Computed values

Formula & System & Method & Remark & ¹⁷O QCC (C_Q) [MHz] \\
\hline
amorphous InGaZnO4 & O atom (bonded to 2 In and 1 Ga; 2.75 Å from the defect) at interstitial H (charge +1; as a hydroxyl; nearest metals In at 2.3 Å, Ga at 2.4 Å, In at 2.5 Å, Ga at 2.6 Å and Ga at 2.9 Å) & HSE06 on r²SCAN geometries & such values missed their lab check; a learned potential made the glass & 5.61 \\